{"formula": "hexagonal TiB2", "case": "-1.2% biaxial strain in the (10-10) plane", "xc": "r2SCAN meta-GGA", "remark": "without LO-TO splitting", "highest zone-center phonon frequency [cm⁻¹]": 924}